{"formula": "TaCu5Nd2Ba4O14", "sg": "P4/mbm", "xc": "DFT (r2SCAN)", "formation energy per atom [eV per atom]": -2.39}
{"formula": "In2PdY", "sg": "Cmcm", "case": "(112)-oriented surface", "xc": "DFT (r2SCAN)", "WF [eV]": 4.03}